First-principles data

Within MACE-MPA-0+D3(BJ) (machine-learned potential), willemite-II Si3N4 in I-43d is found to have a ΔHf of -1.2 eV/atom. Measurements on Si3N4 (β, P63) find a formation enthalpy of -827.8 kJ/mol.
BaAl2HfO6 in R32 was studied in RPBE, where its theoretical Eg^dir equals 3.416 eV.